r2SCAN+rVV10 gives C4H14F2N2O10P2U2 in P-1 a mean phonon frequency (N) of 783 cm-1, a mean phonon frequency (H) of 1716 cm-1, a mean phonon frequency (U) of 146 cm-1, a mean phonon frequency (C) of 840 cm-1, a mean phonon frequency (P) of 579 cm-1 and a mean phonon frequency (O) of 446 cm-1.
r²SCAN gives LiRhS4 in P2_1/c, #14 a mean phonon frequency of 279 cm-1, a Debye temperature of the mean phonon frequency of 534 K, a widest phonon gap of 40 cm-1, a zero point energy of 51.8 meV/atom and an isochoric specific heat at 298 K of 0.534 J/(g K).
r²SCAN gives FeTiTe in F-43m a mean phonon frequency (Fe) of 247 cm-1, a mean phonon frequency (Ti) of 238 cm-1 and a mean phonon frequency (Te) of 165 cm-1.
r²SCAN gives Ni4Pt in I4/m, #87 a mean phonon frequency (Ni) of 199 cm-1 and a mean phonon frequency (Pt) of 128 cm-1.
r²SCAN predicts that Ba2PdZrO6 in Fm-3m, #225 has a mean phonon frequency (Ba) of 112 cm-1, a mean phonon frequency (Pd) of 266 cm-1, a mean phonon frequency (Zr) of 227 cm-1 and a mean phonon frequency (O) of 393 cm-1.
r²SCAN gives SrSbO2Cl in Cmcm, #63 a mean phonon frequency (Sr) of 127 cm-1, a mean phonon frequency (Sb) of 174 cm-1, a mean phonon frequency (O) of 413 cm-1 and a mean phonon frequency (Cl) of 132 cm-1.
r²SCAN predicts that Ba3MgPtO6 in R-3c, #167 has a mean phonon frequency (Ba) of 112 cm-1, a mean phonon frequency (Mg) of 286 cm-1, a mean phonon frequency (Pt) of 190 cm-1 and a mean phonon frequency (O) of 382 cm-1.
r²SCAN gives MgMnIn4S8 in R3m, #160 a mean phonon frequency (Mg) of 248 cm-1, a mean phonon frequency (Mn) of 140 cm-1, a mean phonon frequency (In) of 118 cm-1 and a mean phonon frequency (S) of 238 cm-1.
r2SCAN+U predicts that Ni(O2)F in C222_1, #20 has a mean phonon frequency of 370 cm-1, a Debye temperature of the mean phonon frequency of 710 K, a widest phonon gap of 406 cm-1, a zero point energy of 68.8 meV/atom and an isochoric specific heat at 298 K of 0.692 J/(g K).
r2SCAN+U gives NiGeF6 in P-31c, #163 a mean phonon frequency (Ni) of 223 cm-1, a mean phonon frequency (Ge) of 315 cm-1 and a mean phonon frequency (F) of 352 cm-1.
r²SCAN predicts that ordered BaW0.5Mo0.5O4 in I-4, #82 has a mean phonon frequency (Ba) of 100 cm-1, a mean phonon frequency (W) of 191 cm-1, a mean phonon frequency (Mo) of 288 cm-1 and a mean phonon frequency (O) of 427 cm-1.
r²SCAN predicts that AgCu2RuF8 in P-1, #2 has a mean phonon frequency of 247 cm-1, a Debye temperature of the mean phonon frequency of 475 K, a widest phonon gap of 9 cm-1, a zero point energy of 46.0 meV/atom and an isochoric specific heat at 298 K of 0.530 J/(g K).